formula  symmetry  method  mean atomic volume [Å^3/atom]
LiSe<sub>8</sub>  C2/m  HSE06+D3(BJ)  24